First-principles data

crystal & case & functional & remark & Bader charge on the reacting O atom in the transition state [e] & Bader charge on the reacting H atom in the transition state [e] & Bader charge on the reacting In atom in the transition state [e] & Bader charge on the reacting C atom in the transition state [e] \\
\hline
SiO$_{2}$(101) (α-cristobalite, 4.9 single silanols/nm²) & reaction Zr-O-H* + InMe3 → Zr-O-InMe2* + CH4 (next cycle's ligand exchange; following O-H* + ZrCl4 → O-ZrCl3* + HCl and then O-ZrCl3* + H2O → O-ZrCl2(OH)* + HCl and then O-ZrCl2(OH)* + H2O → O-ZrCl(OH)2* + HCl and then O-ZrCl(OH)2* + H2O → O-Zr(OH)3* + HCl; the grafted Zr is bonded to one O and one OH of the surface), lateral cell size 1.63 nm² & r²SCAN+rVV10 & charges from the smooth valence density & -1.33 & 0.54 & 1.34 & -0.44 \\